First-principles data

| compound | space group | method | calculated bandgap energy [eV] |
|---|---|---|---|
| Cu2SnSeS2 | Cmc21 | HSE06 | 0.60 |
| Na7AsS2 | Cmcm | HSE06+D3 | 1.87 |
| BeGa2SiN4 | Pna21 | HSE06 | 4.98 |
| La8Ti7IrNb7WO48 | P1 | r²SCANh | 1.98 |